Simulation summary

Calculations on the (001) facet of r-TiAl₂ (6.0 Å film) with DFT (PBEsol) yield a work function of 4.38 eV.
Calculations on S substituting for Sb (S_Sb) in antiperovskite Ca₃NSb (1 in 7) with DFT (PBEsol) yield a substitution energy of 0.06 eV.